Computed values

[r2SCAN meta-GGA] CuZnCrF6 (P-31c, No. 163): largest local spin magnetic moment μ_spin = 2.950 μB
[DFT (PBE)] WFeCu2Sb2 (P4mm), +4.5% uniaxial strain along [110], other dimensions held: largest local spin magnetic moment μ_spin = 2.175 μB